First-principles data

[DFT (LDA)] ZrO2:Al,Sc (antipolar Pbca, Al = 3.12% of cations, Sc = 3.12% of cations, compensating V_O = 1.56% of O sites), cell and ions relaxed to zero stress, single Zr30AlScO63 SQS cell (remark: not checked against measurements): shortest axis of the pseudocubic unit cell = 4.979 angstrom, second-longest pseudocubic lattice parameter = 5.028 angstrom, long-axis lattice parameter of the pseudocubic cell = 5.192 angstrom
[RPBE//rev-vdW-DF2] reaction SiClF2(a) → SiClF(a) + F(a) on IrSi(011), Si termination, b < a < c axis convention: activation barrier relative to the adsorbed reactant = 0.35 eV
[HSE06-D3(BJ)//r2SCAN+rVV10] (110) NiF2, reaction Ni(acac)* + F* + Sn(acac)2(g) → Ni(acac)2* + SnF(acac)(g) at a top Ni atom (originally bonded to 5 F), cell area 1.20 nm² (remark: not checked against measurements; crowded by its periodic images): energy change on ligand uptake = 0.42 eV
[r2SCAN+rVV10//rev-vdW-DF2] surface reaction CH3CCHCCH2_ads → CH3CCHCCH_ads + H_ads on IrAl(110), Al/Ir termination (remark: the same calculation in rev-vdW-DF2 missed its lab check): activation barrier relative to the adsorbed reactant = 0.48 eV